First-principles data

Crystal  Space group  System  Theory  Remark  Result  measured
TlAlW2O8  P-3m1  -  r2SCAN+rVV10  -  calculated band gap Eg 5.02 eV  -
MgPdO3  R-3  -  hybrid DFT (HSE06)  -  calculated band gap Eg 3.35 eV  -
KLi5Nb6O12  R-3m  -  hybrid DFT (HSE06)  -  calculated smallest valence-to-conduction band separation at the same k-point 2.39 eV  -
PrCu16Zn7AlGe7S32  Cm  -  B3LYP  -  formation enthalpy -0.67 eV/atom  -
Ge3Sb2Se6  P3m1  -  r2SCAN+D4  -  calculated band gap Eg 0.29 eV  -
Th2Ru2In  P4/mbm  -  DFT (PBEsol)  -  total magnetic moment per atom 0.00 Bohr magnetons per atom  -
CaIn2O4  Fd-3m  H_i defect  derived from HSE06, and from a hydrogen-like model (on r2SCAN's band mass), and from the study of a defect (r2SCAN, against HSE06's band edges)  -  formation energy of H⁺ with the Fermi level at the H donor level 2.08 eV  -
CoNiSi2  P21  -  DFT (r2SCAN)  -  formation enthalpy -0.44 eV/atom  -
ordered AgInSe1.5S0.5  C2  -  r2SCAN+rVV10  -  ρ 5.61 g/cc; E_compound − E_competing phases 2 meV per atom; E_coh 3.36 eV/atom  -
ceria (CeO2)  -  -  DFT (r2SCAN)  -  ρ 7.11 g/cc; E_compound − E_competing phases -129 meV per atom; E_coh 6.94 eV/atom  density 7.216 g/cm³ (fluorite, 299 K, X-ray density)
NaTiW3Si8N16  P-6m2  -  DFT (r2SCAN)  -  volume 11.3 Å³ per atom  -
YFe11Ge  P4/nmm  -  DFT (r2SCAN)  -  formation enthalpy -0.11 eV/atom  -
LaPI  C2/m  -  vdW-DF3-opt2  -  ρ 4.95 g/cc; E_compound − E_competing phases 74 meV per atom  -
HgScInSnS6  P2/c  -  r2SCAN+rVV10  -  bulk modulus 58 GPa  -
W5TcAs12  P-1  -  DFT (r2SCAN)  -  formation enthalpy -0.09 eV/atom  -
ordered Ge0.25Si0.75C  P6_3mc  -  DFT (r2SCAN)  -  high-frequency dielectric constant ε∞ (r2SCAN) 6.85  -
PbSm2ZrO7  P-4m2  -  hybrid DFT (HSE06)  4f levels left out  calculated band gap Eg 3.09 eV  -
Ba2YIn2O3  P4/nmm  -  DFT (r2SCAN)  -  modulus of rigidity (G) 34 GPa; Young's modulus 84 GPa  -
CaMgPd  Pnma  -  DFT (r2SCAN)  -  ρ 4.23 g/cc; E_compound − E_competing phases -22 meV per atom; E_coh 3.23 eV/atom; total DOS at the Fermi energy 0.40 per eV per atom  -
Si2P3H  Cc  -  the study of doping limits (r2SCAN, against HSE06's band edges)  -  n-type doping limit (E_CBM − EF) 0.43 eV  -
Cu2ZnSiTe4  Pc  -  DFT (r2SCAN)  -  volume 26.6 Å³ per atom  -
NaBiSiO5(20-1) slab  C2/c  -  DFT (r2SCAN)  -  valence band maximum below the vacuum level 5.76 eV  -
Ti10O19  P-1  -  DFT (r2SCAN)  -  ρ 4.30 g/cc; E_compound − E_competing phases 3 meV per atom; E_coh 6.78 eV/atom; total DOS at the Fermi energy 0.16 per eV per atom  Ti10O19 (phase not stated): cohesive energy 6.5508 eV per atom (0 K)
ordered NiIn0.5Ga0.5  P6_3/mmc  -  DFT (r2SCAN)  -  formation enthalpy -0.29 eV/atom  -